- Ti6TaIn3 [P21/m]: r²SCAN mean Ti Bader volume 13.8 Å^3, mean Ta Bader volume 25.0 Å^3, mean In Bader volume 25.8 Å^3